Simulation summary

r2SCAN predicts that Co<sub>3</sub>FeTi<sub>4</sub> in P4/mmm has a nearest neighbours (Ti–Co) of 2.58 Å and a nearest neighbours (Ti–Fe) of 2.58 Å.
r2SCAN predicts that Zn<sub>3</sub>Cu<sub>2</sub>Ba<sub>2</sub> in C2/m has an interband ε2 (0.5 eV) of 72, an interband ε2 (0.75 eV) of 54, an interband ε2 (1 eV) of 38, an interband ε2 (1.25 eV) of 29, an interband ε2 (1.5 eV) of 21 and an interband ε2 (2 eV) of 13.
r2SCAN predicts that AlCa<sub>2</sub>Ba in P4mm has a quadrupole coupling size (Al) of 3.87 MHz and a highest NQR line (Al) of 1.16 MHz.
r2SCAN predicts that In<sub>2</sub>Ba<sub>3</sub>O<sub>5</sub>Cl<sub>2</sub> in I4/mmm has a mean Bader charge (Ba) of 1.57 e, a mean Bader charge (In) of 1.90 e, a mean Bader charge (O) of -1.38 e and a mean Bader charge (Cl) of -0.80 e.
r2SCAN gives PdSc<sub>6</sub>P<sub>2</sub>Se<sub>3</sub> in C2/m (remark: metallic, and in good metals electrons carry most of the heat) a bulk over shear modulus of 1.84, a longitudinal sound speed of 5.75 km/s, a transverse sound speed of 3.23 km/s, a mean sound speed of 3.59 km/s, a Debye temperature of 395 K and a minimum lattice thermal conductivity of 0.93 W/(m K).
r2SCAN predicts that CuTc<sub>2</sub>U in P4/mmm has a plasma frequency of 6.04 eV, a rms Fermi velocity of 5.24 ×10⁵ m/s, a resistivity times mean free path of 7.42 ×10⁻¹⁶ Ω m², a lowest plasma frequency of 5.28 eV, a highest plasma frequency of 6.38 eV and a resistivity times mean free path along best axis of 6.33 ×10⁻¹⁶ Ω m².
r2SCAN gives K<sub>6</sub>U<sub>5</sub>O<sub>23</sub>As<sub>2</sub> in P2<sub>1</sub>/c a formation energy of -2.7 eV per atom.
HSE06 predicts that AsO<sub>2</sub> in Pc has a calculated least direct gap of 5.15 eV and a calculated band gap with spin-orbit coupling of 4.95 eV.
r2SCAN+rVV10 shifted to the HSE06 gap gives ThCaRb<sub>2</sub>Te<sub>4</sub> in P2/m a refractive index at long wavelengths of 2.40, an electronic permittivity of 5.78, a refractive index at 589 nm of 2.68, a birefringence at long wavelengths of 0.138, a birefringence at 589 nm of 0.238 and an onset of direct absorption at 1 per μm of 2.64 eV.
r2SCAN gives antiperovskite InSc<sub>3</sub>B a states at the Fermi level of 0.83 per eV per atom.
r2SCAN gives Pt<sub>3</sub>MnSr<sub>2</sub>Sb<sub>4</sub> in P-4m2 a volume of 24 Å³ per atom.
r2SCAN predicts that ZrCo4Zn8 in I4/mmm has a mean Bader charge (Zr) of 1.59 e, a mean Bader charge (Co) of -0.30 e and a mean Bader charge (Zn) of -0.05 e.
r2SCAN predicts that La<sub>4</sub>As<sub>3</sub>O<sub>4</sub> in Amm2 has an interband ε2 (0.5 eV) of 0.07, an interband ε2 (0.75 eV) of 0.27, an interband ε2 (1 eV) of 0.42, an interband ε2 (1.25 eV) of 6.2, an interband ε2 (1.5 eV) of 3.9 and an interband ε2 (2 eV) of 4.1.
r2SCAN predicts that Au<sub>2</sub>Ba<sub>3</sub>Si<sub>4</sub> in C2/m has an electrons per atom (filled shells, Ba 5p) of 6.0, a band centre from the Fermi level (filled shells, Ba 5p) of -13.63 eV, an electrons per atom (filled shells, Au 5d) of 9.7, a band centre from the Fermi level (filled shells, Au 5d) of -5.02 eV, an electrons per atom (filled shells, Si 3p) of 3.4 and a band centre from the Fermi level (filled shells, Si 3p) of -2.60 eV.
r2SCAN predicts that La2Ni4GaSb3 in P-4m2 has a states at the Fermi level per eV per atom of its element (Sb 5p) of 0.27.
r2SCAN+U gives VCeCa<sub>2</sub>O<sub>6</sub> in P2<sub>1</sub>/c an energy above hull of 99 meV/atom and a density of 4.78 g/cm³.